LAK on r2SCAN geometries run on low-density amorphous InGaZnO4 (5.24 g/cm³), Zn atom (with a share of the trapped electrons; neighbours O at 1.92, 1.93 and 2.37 Å; nearest metal Ga at 2.41 Å; 1.9 Å from the defect) at an O vacancy (charge 0; the missing O was bonded to 2 Ga and 1 Zn; nearest metals Ga at 1.7 Å, Ga at 1.8 Å, Zn at 1.9 Å, Zn at 2.9 Å and Zn at 3.6 Å) (remark: such values missed their lab check; a learned potential made the glass) finished: quadrupole coupling C_Q of ⁶⁷Zn = 33.8 MHz, field-gradient asymmetry η = 0.23
B2GP-PLYP-D3(BJ)//ωB97X-D3(BJ) run on gas-phase dissociation Al(O)Me → AlMe + O (remark: not checked against measurements) finished: bond dissociation energy at 0 K = 5.28 eV
optB88-vdW//r2SCAN+rVV10 run on a-TiO2 with a surface OH coverage of 4.1 per nm², reaction Hf(OiPr)4 → Hf(OiPr)3* + OiPr* (Hf(OiPr)4 = tetraisopropoxohafnium), cell footprint 1.46 nm² (remark: not checked against measurements; one patch of a glass that a learned potential made) finished: reaction energy (from the separated reactants to the adsorbed products) = -2.49 eV
DFT-r2SCAN run on 4H-carborundum, N replacing C paired with O replacing C, ground-state configuration in each charge state (remark: the pair may not be bound; its two charges lie on unlike sites or axes; not checked against measurements) finished: transition level above valence band (+2/+1) = 1.34 eV, pressure coefficient of the transition level's height above the valence band (+2/+1) = 11 meV/GPa, pressure coefficient of the transition level's depth below the conduction band (+2/+1) = -9 meV/GPa
scalar-relativistic MP2 run on calcium–barium neutral-atom pair in isolation, zero of energy at infinitely separated atoms, lowest electronic state obtained (remark: not checked against measurements) finished: interaction energy (1 Å apart) = 193.5 eV, interaction energy (1.1 Å apart) = 132.9 eV, interaction energy (1.2 Å apart) = 92.51 eV, interaction energy (1.3 Å apart) = 66.50 eV, interaction energy (1.4 Å apart) = 48.07 eV, interaction energy (1.5 Å apart) = 35.02 eV
DD-PBE0 on HSE06 geometries run on zircon-type hafnium(IV) silicate, missing O atom paired with a missing O atom, charge +1, spin 1/2, about C2v symmetry, nucleus: Hf with 7 O at 2.03 to 2.25 Å, 3.67 Å from the atom with the most spin, mean of 2 alike (remark: hardly checked against measurements for such a metal; the orbital term is left out, and may be large; the isotropic part lacks core polarization) finished: isotropic ¹⁷⁷Hf hyperfine coupling a = 37.2 MHz, axial ¹⁷⁷Hf hyperfine coupling b (A∥ = a + 2b) = 4.96 MHz
harmonic transition-state theory on RPBE//rev-vdW-DF2 run on reaction CoCp(CO)2* → Co(cyclo[CCHCHCHCH])(CO)2* + H* on Si-terminated CoSi2(111) precovered with 1.3 Co(Cp) per nm², 1.49 nm² of surface per periodic cell (remark: an adsorbed state may be short-lived; the reactant is unbound in this method, so this means little) finished: log10 of the forward rate constant in s⁻¹ (200 °C) = 4.9, log10 of the forward rate constant in s⁻¹ (300 °C) = 6.3, log10 of the forward rate constant in s⁻¹ (400 °C) = 7.2
rev-vdW-DF2 run on MoF adsorbed on the Si-terminated Mo5Si3(110) surface finished: net Bader charge on the adsorbate = 0.04 e, work function change on adsorption (one adsorbate per 1.01 nm²) = 0.38 eV, highest harmonic wavenumber of the adsorbate = 638 cm-1